Relaxed structures from a DFT study of an O vacancy near the interface of SiO2 on Si0.75Ge0.25(110) strained to Si

They can include metastable forms and reference structures, such as a clean host or a free molecule. Learned potentials proposed many of the starting structures, and made any amorphous part.

A reaction's end (Ge24H8O73Si128), relaxed in r2SCAN:
233
Lattice="10.8886 0 0 0 11.5491 0 -0.1192 0.8476 31.2664" pbc="T T T"
Si 1.517 4.104 0.546
Si 1.496 0.33 0.611
Si 7.975 6.095 0.608
Si 1.471 7.909 0.647
Si 7.932 2.176 0.65
Si 2.87 6.048 0.677
Si 2.732 9.892 0.705
Si 2.899 2.209 0.781
Si 6.686 4.153 0.832
Si 6.718 8.05 0.828
Si 8.08 9.951 0.794
Si 6.635 0.228 0.861
Si 0.004 0.316 2.5
Si 9.497 2.217 2.466
Si 0.02 4.137 2.453
Si 9.494 6.04 2.454
Ge 0.018 7.964 2.565
Si 9.54 9.937 2.614
Si 4.03 6.064 2.714
Si 3.99 9.918 2.697
Si 5.349 0.26 2.789
Si 4.05 2.195 2.792
Ge 5.406 4.14 2.808
Ge 5.401 8.009 2.784
Si 1.236 0.287 4.54
Si 8.161 2.21 4.476
Si 1.283 4.177 4.49
Si 8.2 6.061 4.49
Si 6.785 0.305 4.624
Ge 2.612 2.217 4.647
Si 2.667 6.064 4.606
Si 1.296 7.96 4.611
Ge 2.642 9.917 4.638
Ge 8.185 9.919 4.599
Si 6.855 4.146 4.66
Si 6.822 7.963 4.668
Si 10.848 0.264 6.511
Ge 9.462 2.189 6.495
Ge -0.023 4.169 6.497
Si 4.075 6.062 6.512
Si 9.492 6.107 6.466
Si 5.453 0.277 6.566
Ge 4.07 2.227 6.596
Si 5.465 4.163 6.557
Si 5.429 7.991 6.57
Si 10.86 7.998 6.553
Si 4.075 9.918 6.569
Si 9.508 9.908 6.581
Ge 8.117 6.084 8.425
Ge 1.335 0.289 8.479
Si 6.783 0.287 8.499
Si 2.695 2.241 8.539
Si 8.119 2.211 8.488
Si 1.327 4.128 8.486
Si 6.767 4.124 8.497
Ge 2.711 6.071 8.484
Si 1.331 8.017 8.485
Si 6.74 8.027 8.527
Si 2.731 9.897 8.51
Si 8.139 9.919 8.5
Si 10.842 0.295 10.449
Si 9.476 2.212 10.424
Si -0.024 4.11 10.415
Si 4.066 6.107 10.447
Ge 9.532 6.088 10.405
Si 0.009 8.044 10.441
Si 9.502 9.922 10.421
Ge 5.402 0.289 10.459
Si 4.005 2.224 10.475
Ge 5.41 4.147 10.463
Si 5.419 8.011 10.484
Si 4.026 9.89 10.483
Si 2.666 2.213 12.402
Si 8.128 2.219 12.37
Si 1.304 4.126 12.357
Si 6.772 4.119 12.418
Ge 2.661 6.09 12.372
Ge 8.123 6.081 12.394
Si 1.299 8.048 12.42
Si 6.727 8.019 12.444
Si 2.695 9.933 12.435
Ge 8.157 9.92 12.4
Si 1.326 11.835 12.375
Si 6.771 11.859 12.421
Si 4.041 2.197 14.312
Ge 9.496 2.249 14.332
Si 5.403 4.103 14.324
Si -0.002 4.176 14.306
Si 9.52 6.091 14.317
Si 5.414 11.861 14.343
Ge 4.075 6.091 14.36
Si -0.025 8 14.377
Si 5.396 8.065 14.4
Si 9.486 9.89 14.389
Si 4.011 9.962 14.415
Ge 0 11.818 14.373
Si 1.442 4.109 16.163
Ge 8.058 6.094 16.199
Si 2.767 2.187 16.274
Si 6.716 4.131 16.251
Si 2.745 6.024 16.331
Si 8.054 9.948 16.255
Si 6.751 11.882 16.281
Ge 8.194 2.264 16.386
Ge 1.321 7.978 16.39
Si 6.675 8.056 16.377
Si 2.68 9.961 16.408
Si 1.314 11.893 16.376
Si 9.511 5.985 18.044
Si 0.163 4.219 18.066
Si 4.097 2.19 18.229
Si 9.384 10.011 18.155
Si 5.436 11.807 18.229
Si 5.507 4.059 18.262
Si 4.094 5.966 18.274
Si 10.655 8.021 18.252
Si 10.788 11.886 18.305
Si 9.551 2.442 18.418
Si 5.29 7.961 18.356
Si 3.991 9.982 18.398
O 8.61 5.486 19.349
H 3.175 2.197 19.405
O 1.09 4.421 19.427
O 6.588 3.837 19.514
O 3.181 6.009 19.648
O 8.496 10.089 19.552
O 0.819 11.494 19.609
O 6.428 11.759 19.555
Si 8.196 3.951 19.766
O 6.128 7.714 19.778
O 3.135 10.279 19.792
Si 1.927 5.369 20.431
Si 0.264 7.935 20.532
Si 7.416 10.861 20.459
Si 1.763 10.629 20.595
O 0.056 2.181 20.904
O 0.999 6.559 21.005
O 1.091 9.231 21.04
H 10.355 1.485 21.22
H 9.829 7.975 21.182
O 8.563 3.883 21.347
Si 6.112 8.2 21.311
O 6.644 9.733 21.326
H 10.677 2.962 21.4
O 8.125 11.895 21.495
O 2.436 4.504 21.688
O 4.63 8.213 21.982
O 1.922 11.45 21.967
O 6.98 7.198 22.262
O 4.922 3.947 22.497
O 3.073 2.09 22.584
Si 3.328 3.676 22.719
Si 8.789 4.532 22.811
O 9.188 6.108 22.865
Si 7.707 0.817 22.993
O 6.568 1.953 22.971
Si 2.077 0.964 23.168
Si 8.125 7.213 23.421
Si 6.072 3.391 23.504
O 10.017 3.723 23.481
O 7.377 4.344 23.592
Si 4.462 8.319 23.591
O 8.448 8.805 23.634
O 9.033 1.317 23.739
O 0.722 1.655 23.733
O 7.086 11.123 23.774
O 3.224 9.26 23.977
Si 10.224 2.286 24.218
O 4.135 6.845 24.2
O 5.846 8.898 24.224
O 2.956 4.051 24.261
Si 7.268 9.659 24.391
O 2.722 11.76 24.456
H 0.397 9.196 24.786
O 0.807 10.063 24.822
O 5.388 3.313 24.981
O 7.872 6.758 24.977
Si 2.408 10.253 24.964
Si 3.937 3.799 25.535
Si 3.627 6.688 25.737
O 10.106 2.502 25.818
O 2.022 6.946 25.841
O 7.622 9.868 25.956
O 10.302 7.135 26.095
O 9.083 4.855 26.345
O 4.03 5.226 26.303
Si 8.826 6.448 26.254
H 6.715 12.217 26.421
O 3.332 2.671 26.505
O 2.882 10.013 26.5
O 4.389 7.836 26.567
Si 0.815 7.026 26.913
Si 9.464 3.42 26.985
Si 6.802 10.861 26.963
O 5.336 10.257 27.171
Si 4.09 9.264 27.27
O 8.127 2.787 27.648
O 8.129 7.033 27.589
O 1.404 1.313 27.766
Si 2.684 2.282 27.924
O 0.872 5.751 27.875
O 1.012 8.3 27.872
O 10.489 3.568 28.23
O 7.505 10.888 28.417
O 9.893 12.04 28.534
O 2.201 3.637 28.678
O 9.699 9.439 28.708
O 3.757 1.487 28.845
Si 0.812 4.456 28.816
O 3.861 8.882 28.83
O 7.401 4.963 28.919
Si 0.57 12.131 28.94
Si 7.456 3.365 29.007
Si 7.436 6.563 28.968
Si 0.376 9.189 29.045
O 5.929 2.866 29.09
O 5.928 7.154 29.066
O 1.137 10.619 29.104
Si 8.954 10.829 29.081
Si 4.775 7.995 29.84
Si 4.804 2.075 29.925
O 8.312 2.924 30.323
O 8.327 7.004 30.265
O 0.693 1.34 30.37
O 0.58 4.865 30.363
O 0.499 8.523 30.511
O 3.795 6.99 30.653
O 8.866 10.934 30.687
O 5.525 0.919 30.792
O 5.522 9.016 30.844
H 3.562 10.757 30.835
O 3.993 3.061 30.917
H 5.591 5.033 30.982

A reaction's end (Ge24H8O73Si128), relaxed in r2SCAN:
233
Lattice="10.8886 0 0 0 11.5491 0 -0.1192 0.8476 31.2664" pbc="T T T"
Si 1.512 4.095 0.542
Si 1.503 0.335 0.608
Si 7.941 2.173 0.627
Si 7.972 6.09 0.618
Si 1.47 7.911 0.643
Si 2.861 6.042 0.673
Si 2.733 9.892 0.7
Si 2.911 2.212 0.775
Si 6.689 4.146 0.831
Si 6.717 8.048 0.829
Si 8.082 9.949 0.794
Si 6.639 0.228 0.85
Si 0.01 0.314 2.496
Si 9.498 2.212 2.456
Si 0.022 4.129 2.454
Si 9.498 6.034 2.457
Ge 0.019 7.961 2.562
Si 9.543 9.935 2.614
Si 4.03 6.056 2.708
Si 3.994 9.916 2.69
Si 5.356 0.257 2.783
Si 4.054 2.19 2.791
Ge 5.41 4.134 2.808
Ge 5.4 8.004 2.783
Si 1.24 0.281 4.538
Si 8.164 2.203 4.47
Si 1.286 4.169 4.491
Si 8.204 6.053 4.491
Si 6.788 0.298 4.621
Ge 2.617 2.209 4.647
Si 2.671 6.056 4.602
Si 1.3 7.953 4.606
Ge 2.647 9.912 4.632
Ge 8.188 9.912 4.598
Si 6.858 4.139 4.662
Si 6.825 7.955 4.666
Si 10.851 0.255 6.508
Ge 9.465 2.18 6.491
Ge -0.02 4.16 6.499
Si 4.08 6.051 6.508
Si 9.496 6.097 6.466
Si -0.025 7.989 6.548
Si 5.459 0.268 6.565
Ge 4.075 2.217 6.597
Si 5.471 4.153 6.562
Si 5.434 7.98 6.568
Si 4.081 9.908 6.562
Si 9.511 9.899 6.58
Ge 8.124 6.071 8.428
Ge 1.341 0.278 8.473
Si 6.787 0.277 8.499
Si 2.701 2.231 8.541
Si 8.125 2.2 8.486
Si 1.332 4.115 8.488
Si 6.772 4.112 8.506
Ge 2.715 6.058 8.479
Si 1.335 8.006 8.478
Si 6.746 8.014 8.526
Si 2.736 9.885 8.501
Si 8.143 9.908 8.5
Si -0.037 0.282 10.443
Si 9.484 2.198 10.422
Si -0.012 4.093 10.423
Si 4.071 6.091 10.44
Ge 9.546 6.069 10.404
Si 0.014 8.031 10.434
Si 9.506 9.912 10.421
Si 4.006 2.215 10.481
Ge 5.417 4.133 10.479
Si 5.425 7.994 10.481
Si 4.032 9.874 10.471
Ge 5.4 11.829 10.457
Si 2.679 2.203 12.419
Si 8.134 2.203 12.366
Si 1.307 4.107 12.377
Si 6.78 4.105 12.443
Ge 2.669 6.068 12.364
Ge 8.14 6.058 12.39
Si 1.305 8.03 12.41
Si 6.746 7.989 12.434
Si 2.705 9.912 12.42
Ge 8.143 9.916 12.391
Si 1.339 11.821 12.366
Si 6.763 11.858 12.42
Si 4.045 2.208 14.344
Ge 9.491 2.227 14.333
Si -0.01 4.153 14.326
Si 9.523 6.07 14.322
Si -0.05 8.002 14.345
Si 5.439 4.088 14.38
Ge 4.077 6.059 14.354
Si 5.428 8.017 14.391
Si 4.073 9.92 14.362
Si 9.471 9.887 14.374
Ge 0.013 11.799 14.357
Si 5.414 11.856 14.351
Ge 8.089 6.063 16.225
Si 2.766 2.222 16.313
Si 1.342 4.109 16.252
Si 2.64 6.038 16.25
Ge 1.311 8.019 16.323
Si 2.779 9.909 16.337
Si 8.06 9.912 16.258
Si 1.451 11.823 16.277
Si 6.75 11.842 16.29
Ge 8.194 2.204 16.396
Si 6.73 4.11 16.352
Si 6.682 8.014 16.391
Si 9.488 6.099 18.122
Si 9.424 9.985 18.133
Si 0.042 4.201 18.208
Si 3.911 6.055 18.183
Si 10.733 8.044 18.235
Si 0.086 11.732 18.153
Si 5.447 11.823 18.248
Si 4.116 2.22 18.278
Si 9.743 2.155 18.284
Si 5.35 4.226 18.291
Si 5.253 7.953 18.35
Si 4.016 9.989 18.37
H 8.264 3.809 18.72
H 3.178 2.17 19.442
O 8.448 6.098 19.433
O 8.551 10.159 19.531
O 0.996 4.327 19.564
O 2.989 6.063 19.552
O 0.864 11.52 19.6
O 6.398 11.72 19.596
O 8.931 1.965 19.711
O 6.198 4.499 19.709
Si 7.808 4.646 19.824
O 6.015 7.651 19.798
O 3.144 10.246 19.759
H 9.213 1.312 20.359
Si 1.849 5.375 20.46
Si 0.258 7.964 20.54
Si 7.421 10.828 20.464
Si 1.794 10.627 20.582
O 0.911 6.556 21.042
H 9.807 8.061 21.146
O 1.114 9.242 21.054
O 8.394 4.259 21.267
Si 6.077 8.162 21.32
O 6.669 9.666 21.292
O 8.109 11.806 21.565
O 2.49 4.584 21.702
O 1.98 11.476 21.933
O 4.606 8.229 22.007
O 6.958 7.179 22.286
O 4.937 3.977 22.525
O 3.061 2.134 22.564
Si 3.344 3.715 22.73
Si 8.757 4.628 22.79
Si 7.675 0.809 23.028
O 6.596 1.999 22.951
O 9.206 6.185 22.968
Si 2.075 0.992 23.14
O 9.948 3.69 23.325
Si 6.091 3.421 23.523
Si 8.094 7.264 23.461
O 0.678 1.672 23.599
O 7.383 4.385 23.633
Si 4.425 8.34 23.613
O 8.39 8.862 23.64
O 8.998 1.274 23.798
O 6.97 11.157 23.809
O 3.193 9.296 23.986
Si 10.191 2.303 24.133
O 4.095 6.864 24.212
O 2.962 4.062 24.275
O 5.805 8.905 24.261
Si 7.209 9.696 24.417
O 2.68 11.803 24.454
O 0.783 10.102 24.845
H 0.365 9.239 24.855
O 5.399 3.318 24.996
O 7.826 6.83 25.02
Si 2.383 10.293 24.974
Si 3.948 3.81 25.546
O 10.132 2.586 25.734
Si 3.607 6.696 25.751
O 2.001 6.933 25.856
O 7.596 9.909 25.973
O 10.287 7.175 26.107
O 9.071 4.897 26.327
O 4.037 5.239 26.312
Si 8.808 6.489 26.266
O 3.339 2.679 26.511
O 2.876 10.053 26.506
H 6.678 12.25 26.468
O 4.356 7.856 26.577
Si 9.472 3.453 26.933
Si 0.797 7.048 26.926
Si 6.779 10.89 26.994
O 5.321 10.269 27.205
Si 4.069 9.284 27.284
O 8.142 2.807 27.609
O 8.129 7.059 27.614
O 1.399 1.331 27.767
Si 2.68 2.3 27.926
O 0.841 5.793 27.914
O 1.018 8.336 27.862
O 10.496 3.581 28.184
O 7.499 10.907 28.441
O 9.889 12.056 28.539
O 2.196 3.663 28.667
O 9.7 9.455 28.705
O 3.747 1.502 28.85
Si 0.799 4.467 28.812
O 3.843 8.889 28.843
O 7.392 4.964 28.904
Si 0.566 12.15 28.942
Si 7.466 3.365 28.977
Si 7.427 6.564 28.977
Si 0.376 9.208 29.044
O 5.943 2.85 29.067
O 5.918 7.155 29.069
O 1.135 10.64 29.112
Si 8.954 10.843 29.088
Si 4.765 7.997 29.843
Si 4.812 2.082 29.917
O 8.319 2.927 30.298
O 8.319 6.995 30.275
O 0.692 1.36 30.372
O 0.559 4.839 30.369
O 0.501 8.531 30.505
O 3.788 6.986 30.651
O 8.88 10.936 30.696
O 5.524 0.921 30.786
O 5.517 9.013 30.849
H 3.564 10.756 30.83
O 4.008 3.074 30.912
H 5.594 5.039 30.981

A reaction's end (Ge24H8O73Si128), relaxed in HSE06:
233
Lattice="10.8886 0 0 0 11.5491 0 -0.1192 0.8476 31.2664" pbc="T T T"
Si 1.504 0.328 0.638
Si 1.521 4.101 0.558
Si 7.974 6.096 0.62
Si 7.935 2.182 0.672
Si 2.871 6.048 0.684
Si 1.475 7.911 0.664
Si 2.737 9.891 0.733
Si 2.904 2.21 0.8
Si 6.716 8.049 0.84
Si 8.07 9.955 0.803
Si 6.633 0.236 0.878
Si 6.689 4.156 0.851
Si 0.003 0.317 2.514
Si 9.5 2.219 2.482
Si 0.02 4.139 2.461
Si 9.493 6.039 2.464
Ge 0.016 7.965 2.577
Si 9.54 9.94 2.617
Si 4.029 6.064 2.722
Si 3.993 9.919 2.717
Si 5.35 0.262 2.806
Si 4.056 2.196 2.806
Ge 5.409 4.144 2.826
Ge 5.4 8.008 2.798
Si 1.234 0.287 4.55
Si 8.162 2.211 4.485
Si 1.283 4.181 4.494
Si 8.204 6.062 4.497
Si 6.787 0.307 4.634
Si 2.667 6.066 4.612
Si 1.297 7.96 4.62
Ge 8.187 9.92 4.604
Ge 2.61 2.218 4.655
Si 6.861 4.149 4.674
Si 6.826 7.961 4.679
Ge 2.643 9.919 4.654
Si 10.848 0.262 6.517
Ge 9.464 2.188 6.501
Ge -0.022 4.171 6.501
Si 4.079 6.063 6.513
Si 9.495 6.11 6.468
Si 5.457 0.277 6.573
Ge 4.074 2.228 6.6
Si 5.469 4.165 6.563
Si 5.431 7.991 6.576
Si 10.861 8 6.559
Si 4.081 9.919 6.578
Si 9.51 9.908 6.586
Ge 8.118 6.086 8.424
Ge 1.339 0.289 8.481
Si 6.788 0.287 8.502
Si 2.697 2.243 8.541
Si 8.12 2.212 8.49
Si 1.33 4.128 8.488
Si 6.77 4.124 8.499
Ge 2.713 6.073 8.484
Si 1.334 8.02 8.485
Si 6.741 8.03 8.53
Si 2.736 9.896 8.514
Si 8.141 9.919 8.501
Si 10.843 0.296 10.446
Si 9.479 2.212 10.422
Si -0.021 4.109 10.413
Si 4.07 6.111 10.444
Ge 9.538 6.09 10.401
Si 0.013 8.049 10.438
Si 9.505 9.924 10.418
Ge 5.403 0.289 10.459
Si 4.005 2.225 10.473
Ge 5.41 4.149 10.461
Si 5.422 8.013 10.484
Si 4.029 9.888 10.484
Si 2.666 2.212 12.395
Si 8.13 2.22 12.362
Si 1.308 4.126 12.352
Si 6.776 4.119 12.412
Ge 2.662 6.093 12.366
Ge 8.126 6.083 12.387
Si 6.729 8.021 12.443
Si 1.301 8.054 12.414
Si 2.699 9.935 12.431
Ge 8.159 9.921 12.396
Si 1.33 11.834 12.366
Si 6.774 11.862 12.418
Si 4.044 2.196 14.299
Ge 9.502 2.251 14.319
Si 5.404 4.101 14.312
Si 0.004 4.179 14.298
Si 9.529 6.093 14.304
Si 5.417 11.863 14.336
Ge 4.08 6.093 14.352
Si -0.021 8.003 14.368
Si 5.399 8.07 14.396
Si 9.488 9.889 14.384
Si 4.014 9.965 14.408
Ge 0.004 11.816 14.36
Si 1.449 4.111 16.152
Si 6.725 4.129 16.227
Ge 8.059 6.098 16.179
Si 8.056 9.95 16.247
Si 2.773 2.188 16.258
Si 2.747 6.027 16.32
Si 6.757 11.884 16.269
Ge 8.203 2.265 16.374
Ge 1.322 7.98 16.38
Si 6.676 8.059 16.372
Si 2.681 9.965 16.395
Si 1.319 11.898 16.36
Si 9.514 5.984 18.021
Si 0.17 4.224 18.054
Si 9.388 10.02 18.146
Si 4.111 2.188 18.204
Si 5.515 4.057 18.231
Si 10.648 8.023 18.236
Si 5.442 11.803 18.214
Si 4.101 5.959 18.255
Si 5.286 7.96 18.35
Si 10.795 11.893 18.284
Si 9.562 2.449 18.404
Si 3.99 9.984 18.383
O 8.61 5.486 19.32
H 3.193 2.201 19.381
O 1.086 4.425 19.419
O 6.592 3.838 19.481
O 8.512 10.114 19.546
O 6.426 11.75 19.541
O 3.198 5.975 19.63
O 0.835 11.507 19.58
Si 8.195 3.957 19.74
O 6.113 7.716 19.774
O 3.137 10.285 19.774
Si 1.936 5.366 20.417
Si 0.273 7.937 20.511
Si 7.417 10.863 20.451
Si 1.764 10.638 20.571
O -0.037 2.159 20.867
O 1.028 6.575 20.975
O 1.087 9.243 21.005
H 10.286 1.445 21.173
H 9.848 7.962 21.179
O 8.551 3.898 21.323
Si 6.117 8.199 21.307
O 6.654 9.727 21.307
H 10.561 2.925 21.366
O 8.108 11.899 21.496
O 2.43 4.512 21.685
O 1.909 11.45 21.95
O 4.643 8.215 21.988
O 6.989 7.202 22.255
O 4.901 3.92 22.49
O 3.028 2.092 22.571
Si 3.308 3.67 22.714
Si 8.764 4.525 22.794
O 9.177 6.096 22.864
Si 7.687 0.802 22.998
O 6.555 1.94 22.984
Si 2.047 0.959 23.156
Si 8.125 7.206 23.422
Si 6.053 3.381 23.497
O 9.973 3.695 23.466
O 7.348 4.345 23.563
Si 4.472 8.319 23.594
O 8.454 8.795 23.635
O 0.685 1.635 23.718
O 9.004 1.289 23.764
O 7.062 11.099 23.758
O 3.254 9.283 23.976
Si 10.194 2.27 24.217
O 4.111 6.855 24.201
O 5.863 8.867 24.232
O 2.947 4.043 24.256
Si 7.273 9.647 24.388
O 2.702 11.766 24.443
H 0.435 9.168 24.771
O 0.828 10.038 24.826
O 5.377 3.314 24.976
O 7.884 6.753 24.979
Si 2.422 10.258 24.961
Si 3.928 3.799 25.529
Si 3.614 6.69 25.737
O 10.092 2.505 25.815
O 2.013 6.944 25.857
O 7.636 9.877 25.944
O 10.3 7.123 26.121
O 4.022 5.227 26.289
Si 8.823 6.442 26.265
O 9.072 4.851 26.353
H 6.707 12.216 26.409
O 3.326 2.676 26.506
O 2.909 10.026 26.493
O 4.381 7.832 26.568
Si 0.813 7.03 26.934
Si 9.466 3.422 26.99
Si 6.814 10.863 26.953
O 5.36 10.239 27.172
Si 4.105 9.263 27.269
O 8.119 7.025 27.596
O 8.14 2.791 27.676
O 1.422 1.314 27.796
Si 2.695 2.292 27.931
O 0.882 5.77 27.91
O 1.008 8.311 27.881
O 10.506 3.581 28.218
O 7.53 10.901 28.397
O 9.913 12.042 28.561
O 2.209 3.647 28.675
O 9.709 9.448 28.734
O 3.779 1.511 28.844
Si 0.822 4.461 28.825
O 3.879 8.883 28.829
O 7.409 4.965 28.94
Si 7.47 3.37 29.033
Si 7.436 6.562 28.982
Si 0.587 12.13 28.966
O 5.946 2.875 29.123
O 5.929 7.146 29.08
Si 0.383 9.195 29.062
O 1.15 10.619 29.123
Si 8.961 10.838 29.091
Si 4.778 7.994 29.847
Si 4.811 2.089 29.942
O 8.321 7.005 30.279
O 0.71 1.33 30.397
O 8.322 2.938 30.351
O 0.592 4.848 30.375
O 0.513 8.531 30.525
O 3.79 7 30.66
O 8.838 10.94 30.691
O 5.521 0.934 30.815
O 3.986 3.065 30.928
O 5.526 9.007 30.855
H 3.569 10.758 30.866
H 5.591 5.031 31.004

A reaction's end (Ge24H8O73Si128), relaxed in HSE06:
233
Lattice="10.8886 0 0 0 11.5491 0 -0.1192 0.8476 31.2664" pbc="T T T"
Si 1.505 0.334 0.635
Si 1.516 4.101 0.551
Si 7.97 6.093 0.621
Si 7.939 2.18 0.652
Si 2.865 6.049 0.682
Si 1.473 7.914 0.667
Si 2.736 9.894 0.728
Si 2.91 2.215 0.79
Si 6.689 4.152 0.849
Si 6.714 8.048 0.839
Si 8.07 9.954 0.809
Si 6.634 0.237 0.87
Si 0.006 0.318 2.512
Si 9.499 2.218 2.472
Si 0.022 4.136 2.459
Si 9.495 6.036 2.462
Ge 0.015 7.964 2.578
Si 9.542 9.941 2.621
Si 4.03 6.059 2.717
Si 3.996 9.92 2.711
Si 5.354 0.263 2.8
Si 4.056 2.195 2.802
Ge 5.412 4.139 2.827
Ge 5.399 8.006 2.796
Si 1.238 0.285 4.547
Si 8.165 2.208 4.48
Si 1.286 4.177 4.494
Si 8.207 6.057 4.496
Si 6.79 0.305 4.631
Si 2.671 6.061 4.608
Si 1.301 7.956 4.618
Ge 2.647 9.917 4.648
Ge 8.189 9.918 4.606
Ge 2.614 2.215 4.654
Si 6.864 4.145 4.676
Si 6.829 7.957 4.675
Si 10.852 0.258 6.513
Ge 9.467 2.184 6.498
Ge -0.018 4.166 6.502
Si 4.084 6.057 6.509
Si 9.499 6.105 6.468
Si 5.463 0.273 6.571
Ge 4.08 2.224 6.601
Si 5.475 4.161 6.569
Si -0.024 7.995 6.556
Si 5.437 7.985 6.573
Si 4.088 9.913 6.571
Si 9.514 9.903 6.586
Ge 8.126 6.078 8.428
Ge 1.348 0.283 8.472
Si 6.793 0.282 8.501
Si 2.704 2.238 8.542
Si 8.127 2.205 8.491
Si 1.336 4.12 8.49
Si 6.776 4.117 8.509
Ge 2.719 6.065 8.479
Si 1.34 8.014 8.48
Si 6.749 8.022 8.527
Si 2.743 9.889 8.505
Si 8.146 9.914 8.502
Si -0.034 0.288 10.437
Si 9.488 2.204 10.422
Si -0.007 4.096 10.421
Si 4.077 6.1 10.438
Ge 9.555 6.076 10.4
Si 0.02 8.041 10.433
Si 9.51 9.919 10.419
Ge 5.402 0.285 10.454
Si 4.009 2.222 10.479
Ge 5.421 4.14 10.48
Si 5.429 8.001 10.48
Si 4.036 9.877 10.473
Si 2.681 2.209 12.411
Si 8.14 2.209 12.365
Si 1.313 4.113 12.37
Si 6.788 4.11 12.44
Ge 2.672 6.078 12.359
Ge 8.148 6.064 12.385
Si 1.309 8.042 12.406
Si 6.752 7.995 12.428
Si 2.711 9.92 12.419
Ge 8.148 9.923 12.389
Si 1.345 11.827 12.351
Si 6.769 11.866 12.414
Si 4.052 2.215 14.329
Ge 9.498 2.234 14.333
Si -0.003 4.16 14.316
Ge 4.085 6.069 14.348
Si 9.535 6.079 14.315
Si -0.043 8.013 14.338
Ge 0.019 11.803 14.337
Si 5.42 11.864 14.34
Si 5.441 4.094 14.369
Si 5.438 8.028 14.381
Si 4.083 9.926 14.356
Si 9.475 9.893 14.371
Si 1.356 4.113 16.233
Si 2.643 6.049 16.24
Ge 8.086 6.073 16.207
Si 1.472 11.819 16.238
Si 2.774 2.224 16.292
Si 6.734 4.116 16.334
Ge 1.315 8.031 16.319
Si 2.799 9.914 16.334
Si 8.07 9.927 16.259
Si 6.759 11.854 16.27
Ge 8.203 2.218 16.402
Si 6.69 8.031 16.38
Si 9.491 6.091 18.096
Si 9.433 10.009 18.139
Si 0.123 11.731 18.114
Si 0.058 4.213 18.187
Si 3.917 6.065 18.168
Si 10.716 8.049 18.218
Si 5.471 11.836 18.231
Si 4.125 2.221 18.251
Si 9.798 2.155 18.267
Si 5.345 4.232 18.258
Si 5.261 7.962 18.335
Si 4.042 10.001 18.369
H 8.252 3.698 18.772
H 3.194 2.181 19.415
O 8.46 6.055 19.418
O 0.998 4.349 19.546
O 3.01 6.051 19.542
O 8.58 10.187 19.54
O 0.961 11.518 19.515
O 6.447 11.763 19.556
O 9.204 1.751 19.744
O 6.187 4.508 19.683
Si 7.789 4.634 19.802
O 6.019 7.659 19.78
O 3.203 10.243 19.775
H 8.942 2.406 20.394
Si 1.857 5.386 20.446
Si 0.267 7.974 20.513
Si 1.825 10.633 20.547
Si 7.453 10.878 20.457
O 0.928 6.575 21.015
O 1.131 9.251 20.995
H 9.828 8.071 21.144
O 8.396 4.156 21.226
O 6.674 9.691 21.238
Si 6.097 8.189 21.295
O 8.044 11.837 21.608
O 2.471 4.598 21.699
O 1.956 11.469 21.912
O 4.639 8.235 22.008
O 6.986 7.197 22.245
O 2.973 2.14 22.549
O 4.892 3.928 22.521
Si 3.296 3.706 22.728
Si 8.721 4.579 22.764
O 9.18 6.131 22.912
O 6.539 1.959 23.026
Si 7.625 0.773 23.078
Si 2.02 0.975 23.125
O 9.886 3.63 23.321
Si 8.104 7.239 23.433
Si 6.041 3.4 23.533
O 0.614 1.62 23.601
O 7.329 4.375 23.57
Si 4.452 8.329 23.61
O 8.415 8.831 23.638
O 6.938 11.1 23.84
O 8.933 1.24 23.875
O 3.258 9.325 23.985
Si 10.142 2.258 24.154
O 4.063 6.867 24.203
O 2.931 4.055 24.274
O 5.848 8.824 24.272
Si 7.232 9.645 24.43
O 2.653 11.805 24.435
H 0.434 9.17 24.799
O 0.816 10.047 24.825
O 5.37 3.349 25.012
O 7.855 6.793 24.991
Si 2.406 10.291 24.963
Si 3.911 3.821 25.549
O 10.121 2.58 25.747
Si 3.58 6.708 25.744
O 1.979 6.958 25.855
O 7.625 9.864 25.98
O 10.278 7.157 26.134
O 9.059 4.882 26.335
O 3.991 5.251 26.307
Si 8.802 6.471 26.267
H 6.726 12.222 26.443
O 3.313 2.689 26.516
O 2.896 10.068 26.497
O 4.342 7.856 26.57
Si 9.472 3.448 26.949
Si 0.791 7.051 26.942
Si 6.808 10.865 26.98
O 5.343 10.259 27.179
Si 4.083 9.289 27.274
O 8.152 2.805 27.643
O 8.102 7.04 27.604
O 1.406 1.326 27.803
Si 2.681 2.302 27.94
O 0.867 5.795 27.924
O 1.008 8.334 27.883
O 10.505 3.597 28.186
O 7.514 10.893 28.431
O 9.899 12.046 28.565
O 2.199 3.661 28.682
O 9.704 9.451 28.741
O 3.765 1.518 28.85
Si 0.809 4.473 28.821
O 3.869 8.902 28.834
O 7.391 4.963 28.925
Si 7.474 3.368 29.005
Si 7.418 6.561 28.982
Si 0.573 12.141 28.972
O 5.955 2.854 29.099
O 5.912 7.148 29.079
Si 0.379 9.205 29.07
O 1.14 10.633 29.136
Si 8.955 10.838 29.104
Si 4.767 8.003 29.845
Si 4.815 2.09 29.933
O 8.324 2.942 30.328
O 8.308 6.996 30.278
O 0.696 1.342 30.402
O 0.572 4.845 30.376
O 0.511 8.534 30.529
O 3.778 7.008 30.655
O 8.851 10.941 30.705
O 5.519 0.933 30.81
O 4 3.073 30.924
O 5.523 9.008 30.856
H 3.567 10.757 30.86
H 5.589 5.038 31.004
